Within LAK on r2SCAN geometries, α-Ga2O3 (R-3c) with H on 2.08% of the O sites (1.3×10²¹ cm⁻³) (periodic array of neutral dopants, at the undoped r2SCAN lattice, no spin-orbit coupling) (remark: not checked against measurements; the Fermi level is uncertain) is found to have a Fermi level above the conduction band edge of 0.890 eV. Within LAK on r2SCAN geometries, a Zn atom (bonded to 3 O; to 4 O without the defect; 1.61 Å from the defect) at an O vacancy (charge 0; the missing O was bonded to 1 Ga and 3 Zn; nearest metals Zn at 1.6 Å, Zn at 1.7 Å, Ga at 1.8 Å, Zn at 2.3 Å and Zn at 3.5 Å) in amorphous ternary oxide containing gallium and zinc in a mole ratio of 1 to 2 (remark: such values missed their lab check; a learned potential made the glass; the sign means little, as η is near 1) is found to have a quadrupole coupling C_Q of ⁶⁷Zn of 16.5 MHz. Ge on Zr's site next to Hf on Zr's site in monoclinic ZrO2 (P21/c) (charge -2, atom: Hf with 7 O at 2.05 to 2.26 Å, part of the defect) was studied in r2SCAN ΔSCF (remark: such values missed their lab check, which had only other elements; the frozen core may make Hf's shifts 10 to 20% too large), where its core-level Hf 4f binding-energy shift (relative to Hf on Zr's site at charge 0) equals -0.39 eV, its initial-state part of the Hf 4f shift (relative to Hf on Zr's site at charge 0) equals -0.31 eV and its final-state (screening) part of the Hf 4f shift (relative to Hf on Zr's site at charge 0) equals -0.08 eV. Within GGA-PBEsol, a single Co adatom on one layer of pseudomorphic Pd on Cu(111) (remark: the same calculation in r2SCAN+rVV10 missed its lab check on metal adatoms; the adatom is metastable, as it's lower once it enters or rearranges the surface; the adatom is partly embedded, or the surface buckles under it; the added element's arrangement is assumed) is found to have an adsorption energy from the free atom (negative if bound) of -3.641 eV. Within HSE06 on r2SCAN geometries, an O atom (bonded to 3 Ga; 2.76 Å from the defect) at an O vacancy (charge 0; the missing O was bonded to 1 Ga and 2 Zn; nearest metals Ga at 1.4 Å, Zn at 1.5 Å, Zn at 1.8 Å, Ga at 3.3 Å and Ga at 3.4 Å) in amorphous ternary oxide containing gallium and zinc in a mole ratio of 1 to 1 (remark: such values missed their lab check; a learned potential made the glass) is found to have a quadrupole coupling C_Q of ¹⁷O of 5.25 MHz. The band of the wag of BH2 bonded to Si and Sn (one mode per cell) at the reacting site after the step BH3(g) → BH2* + H* (at the two atoms of one dimer (bare Si and bare Sn)) on clean Si(001)-(2×1) surface (2.4 nm² cell) was studied in GGA-PBEsol (remark: the product may have lower forms), where its harmonic wavenumber equals 708 cm-1. An O atom (neighbours Ga at 1.85 Å (which has 4 O), Zn at 2.07 Å (5 O), In at 2.09 Å (5 O); 2.43 Å from the defect) at an O vacancy (charge +2; the missing O was bonded to 1 In and 2 Ga; nearest metals Ga at 2.4 Å, In at 2.5 Å, Ga at 2.5 Å, Zn at 2.9 Å and Zn at 3.3 Å) in amorphous phase of In-Ga-Zn-O with 1:3:2 cation stoichiometry (1 eV broadening, energy scale calibrated to ZnO's measured peak) was studied in LAK with a full core hole on r2SCAN geometries (remark: not checked against measurements; a learned potential made the glass), where its peak cross-section of the O K-edge absorption (1st of 3 peaks) equals 1.02 Mb, its peak cross-section of the O K-edge absorption (2nd of 3 peaks) equals 1.03 Mb and its peak cross-section of the O K-edge absorption (3rd of 3 peaks) equals 0.60 Mb. Within LAK on r2SCAN geometries, an O atom (bonded to 2 Ga and 1 Zn; 3.61 Å from the defect) at an O vacancy holding one H (charge +1; as H on metal; the missing O was bonded to 3 Ga and 1 Zn; nearest metals Ga at 1.8 Å, Ga at 2.0 Å, Ga at 2.4 Å, Zn at 2.6 Å and Ga at 3.6 Å) in amorphous phase of In-Ga-Zn-O with 1:4:1 cation stoichiometry (remark: such values missed their lab check; a learned potential made the glass) is found to have a quadrupole coupling C_Q of ¹⁷O of -4.22 MHz. the aqueous-phase oxidation of Si(OH)F2-GeH3 (a cluster representing SiGe) at the Si-Ge bond by the HO2⁻ ion (3 further explicit waters, etchant at 1 mol/L, multistep oxidation) was studied in ωB97M-V/SMD//B3LYP-D4 (remark: this method missed its lab check), where its electronic energy of the reactant complex relative to the separated reactants equals -90.7 kJ/mol, its electronic energy of the intermediate relative to the separated reactants (adduct) equals -109.2 kJ/mol, its electronic energy of the second transition state relative to the separated reactants (Ge-O forms, Si-Ge breaks, O-O breaks and H transfer) equals -74.3 kJ/mol and its electronic energy of the product complex relative to the separated reactants equals -587.6 kJ/mol. Within r²SCAN, Co in place of Si at the (131) twin boundary in C54-phase TiSi2 (2.74 solute atoms per nm², with a the shortest axis and c the longest) is found to have a shortest Co-Si distance of 2.38 Å, a shortest Co-Ti distance of 2.49 Å, a Bader charge of the Co solute of -0.58 e and an expansion normal to the boundary, relative to the clean one of -0.05 Å. Within r2SCAN+rVV10, N2H4 adsorbed on hydroxylated monoclinic HfO2(-111), with 2.3 terminal OH, 2.3 bridging OH and 2.3 H2O per nm² (coverage 0.76 per nm², intact) is found to have a shortest bond from adsorbate N to surface Hf of 2.36 Å, a shortest hydrogen bond (N-H···O, from the adsorbate's H to the acceptor) of 1.99 Å, a largest change in N-H bond length on adsorption of 0.009 Å and a largest change in N-N bond length on adsorption of 0.006 Å. wurtzite ZnS with Cd on 25% of the cation sites (stress-free, one quasi-random Zn36Cd12S48 cell, uniform polarization reversal through the layered hexagonal structure) was studied in DFT-LDA (remark: not checked against measurements), where its switching barrier equals 317.5 meV per formula unit, its energy of the reversed state relative to the start, with the dopants left in place equals 0.2 meV per formula unit and its spontaneous polarization (half the charge switched along c) equals 63.0 μC/cm². subsurface O_i in Rh(100) (the most weakly bound atom of an adsorbed layer of 5.2 O atoms/nm² (3 per cell), with the others left on the surface, most stable site up to 2.15 Å deep) was studied in rev-vdW-DF2 (remark: this method missed its lab check on pure metals), where its energy relative to O on the surface equals 1.43 eV. Within HSE, substitutional rhenium on the magnesium site in B1 magnesium oxide (charge +2, 3 unpaired electrons) is found to have a distance from Re to O (the 6 nearest O) of 2.04 Å and a stretching force constant between Re and O (the 6 nearest O) of 10.2 eV/Å². Within LAK on r2SCAN geometries, an O atom (bonded to 3 Ga at 1.81 to 1.92 Å) in amorphous ternary oxide containing gallium and zinc in a mole ratio of 2 to 1 (defect-free, quenched sample 7) (remark: such values missed their lab check; a learned potential made the glass) is found to have a quadrupole coupling C_Q of ¹⁷O of 5.00 MHz. Within harmonic transition-state theory on rev-vdW-DF2, the reaction Pt(CH3)2(cod)* + O* → Pt(CH3)2* + cyclo[CH(O)CH2CH2CHCHCH2CH2CH]* on Pt(111) (cod: 1,5-cyclooctadiene) (remark: this method missed its lab check on barriers; only an estimate, as no saddle converged) is found to have a log10 of the forward rate constant in s⁻¹ (200 °C, per site at unit coverages) of -0.8, a log10 of the forward rate constant in s⁻¹ (300 °C, per site at unit coverages) of 2.1, a log10 of the forward rate constant in s⁻¹ (400 °C, per site at unit coverages) of 4.1 and a log10 of the backward rate constant in s⁻¹ (300 °C, per site at unit coverages) of -1.9.